formula & symmetry & system & functional & remark & magnetic moment [μB per atom] \\
\hline
CoPt2 & Cmcm & (001) surface, 7.6 Å film & optPBE-vdW & - & 0.8 \\
Al$_{3}$Co$_{2}$ & R$\bar{3}$m, no. 166 & (10$\bar{1}$1) surface plane, thickness t = 4.7 Å & hybrid DFT (HSE06) & - & 0.6 \\
dicobalt germanide & P4/nmm, no. 129 & (001) surface plane, thickness t = 17.5 Å & DFT (r2SCAN) & - & 0.9 \\
AlCrTi$_{4}$C$_{2}$ & P$\bar{6}$m2, no. 187 & - & DFT (r2SCAN) & - & 0.3 \\
Ir$_{3}$Cr & Pm$\bar{3}$m, no. 221 & (311) surface plane, thickness t = 5.7 Å & DFT (r2SCAN) & - & 0.6 \\
CoAgF$_{4}$ & Cmmm, no. 65 & (010) surface plane, thickness t = 7.2 Å & DFT (r2SCAN) & not the ground state & 0.7 \\
AlNiNO & P4/nmm, no. 129 & (100) surface plane, thickness t = 5.3 Å & DFT (PBEsol) & - & 0.1 \\
Co3B & Pnma & (100) surface, 7.6 Å film & DFT (r2SCAN) & - & 1.1 \\